Pt5Sn (C2/m), neutral Pt vacancy (site 3 of 3), 36-atom cell, Pt-rich by GGA-PBEsol => energy of formation 0.61 eV
La2Rh4ZnGa3 (P-4m2), neutral Rh vacancy (site 2 of 3), 30-atom cell, from the pure elements by r²SCAN => energy of formation 1.90 eV
Ni₃Pt₂B₂ (No. 12), (110) facet, film thickness 8.4 Å by r²SCAN => average nearest-neighbor distance ⟨d_NN⟩ 2.032 Å, extent of the slab's atomic coordinates along the surface normal 7.281 Å, shortest nearest-neighbor distance 1.945 Å
PtNiRu₆W₄ (No. 1) by r2SCAN+rVV10 => theoretical band-gap energy 0.00 eV
brannerite-type Ti₂UO₆ by HISS => highest spin magnetic moment among all atomic sites 1.656 Bohr magnetons
Sn₃Ge₂ (No. 8), Ge-site In (In_Ge) (next to 3 Ge and 1 Sn), 1 out of 12 by r2SCAN+SOC (remark: doubtful: it includes the strain energy of another functional's geometry) => substitution energy E_sub -0.17 eV
Zn₃Hg₁₂Cd₆Te₁₉I₂ (No. 1), well-separated dopants by PBEsol+D3 (remark: doubtful: it includes the strain energy of another functional's geometry) => E_int of the pair (< 0 for attraction) 0.153 eV
Ga₃Zr₅ (No. 140) by r²SCAN => a 10.88 Å, cell parameter along the c axis 5.396 Å, theoretical density 6.916 g/cm^3, average nearest-neighbor distance ⟨d_NN⟩ 2.812 Å, shortest nearest-neighbor distance 2.698 Å
GaInLa₂ (No. 123), (110) facet, film thickness 10.7 Å by LDA => DOS near E_F (about ±0.2 eV) 0.993 states/eV per atom
IrTiGe (No. 62), neutral antisite Ti on the Ge sublattice (Ti_Ge), 24-atom cell, chemical potentials of the pure elements by HSE (remark: doubtful: it includes the strain energy of another functional's geometry) => energy of formation 0.92 eV
AlGaS₃ (No. 1), neutral Al self-interstitial (Alᵢ), 30-atom supercell by r²SCAN => maximum atomic displacement in the host lattice 2.104 Å
SnPb₅S₃Se₃ (No. 25) by r²SCAN => a 4.269 Å, b-axis length 6.074 Å, cell parameter along the c axis 12.91 Å
Pt₃YP (No. 107), neutral antisite Y on the Pt sublattice (Y_Pt) (12-fold site), 25-atom supercell by GGA-PBEsol => DOS near E_F (about ±0.4 eV) 0.415 states/eV per atom
Ni₂CoV₂Si₄ (No. 156) by GGA-PBEsol => C13 133.5 GPa, C33 267.1 GPa, C44 88.61 GPa, highest spin magnetic moment among all atomic sites 0.529 Bohr magnetons, Poisson's ratio (Hill) 0.333, polycrystalline longitudinal elastic wave velocity v_l 7.007 km s⁻¹
Zr2Ir2NiCuAl2 (P-4m2), neutral Ir-on-Al antisite, 32-atom cell, from the pure elements by GGA-PBEsol => energy of formation 1.39 eV
Mg2MnCl6, neutral Cl vacancy (next to 1 Mg and 2 Mn) in a sheet, 27-atom cell by vdW-DF (remark: doubtful) => electron affinity (EA) 4.06 eV
tetragonal YSi₂, (110) facet, film thickness 8.3 Å by HISS => theoretical band-gap energy 0.00 eV; vs experiment: bulk YSi2 (phase not stated): band gap = 0 eV (metallic, no gap)
Co₂Fe₃Mn₂ (No. 12) by r²SCAN => DOS near E_F (about ±0.2 eV) 0.494 states/eV per atom, degree of spin polarisation around E_F -42.10 %, highest spin magnetic moment among all atomic sites 3.517 Bohr magnetons
Ir₂NiV₃ (No. 12) by SevenNet-0 (machine-learned potential) (remark: doubtful: it relaxed to a cell whose proportions differ from the given one's by over 8%) => isotropic shear modulus μ (Hill approximation) 38.03 GPa, modulus of elasticity (Hill average) 107.5 GPa, highest Γ-point phonon frequency of the simulation cell 190.1 cm^-1, mixing enthalpy with respect to P4/mmm VIr and P4/mmm VNi 5.537 meV/atom, Poisson's ratio (Hill) 0.413, polycrystalline longitudinal elastic wave velocity v_l 4.528 km s⁻¹
TeO2 (P212121), Mn substituting for Te, 1 in 8 by SCAN => net spin magnetic moment per cell 3 Bohr magnetons, highest spin magnetic moment among all atomic sites 2.562 Bohr magnetons
SiGe (No. 12), (001) facet, 20.1 Å slab, dangling bonds saturated with H by HSE06@PBE (remark: doubtful: the cell's symmetry or starting geometry may have kept it from a lower structure) => ionization potential (IP) 4.80 eV
Mg2ScZn9 (C2/m) by r²SCAN => a 8.903 Å, b-axis length 5.140 Å, cell parameter along the c axis 8.789 Å
AlRhCa₂ (No. 160) by PET-OMAD-S (machine-learned potential) => V/N 28.4 Å³/atom
Pt₂Fe (No. 194) by r²SCAN => a 4.352 Å, cell parameter along the c axis 5.349 Å, theoretical density 16.88 g/cm^3, average nearest-neighbor distance ⟨d_NN⟩ 2.567 Å, shortest nearest-neighbor distance 2.513 Å
CoNi2Cu (P4/mmm) by GGA-PBEsol => net magnetization 0.68 μ_B/atom
AlGa₄Rh (No. 140) by SCAN => DOS near E_F (about ±0.4 eV) 0.344 states/eV per atom
GaIn₄ScN₆ (No. 8), neutral In monovacancy (V_In) (site 3 of 4), 36-atom supercell by LDA => net spin magnetic moment per cell 3 Bohr magnetons, highest spin magnetic moment among all atomic sites 0.786 Bohr magnetons
BiCuSr (No. 187) by SG4 => DOS near E_F (about ±0.4 eV) 0.290 states/eV per atom
HfSe3 (P21/m), B substituting for Se (site 3 of 3), 1 in 24 by SOGGA11 (remark: doubtful: it includes the strain energy of another functional's geometry) => substitution energy E_sub 2.59 eV
ZnMg₃Ba₄Ge₄ (No. 44) by r²SCAN => E_f -0.55 eV/atom
B2PSb (R3m), (11-20) surface, 6.9 Å film by r²SCAN => surface energy γ 1.19 J m⁻²
ZnCuSrGe₂ (No. 129) by GGA-PBEsol => E_f -0.38 eV/atom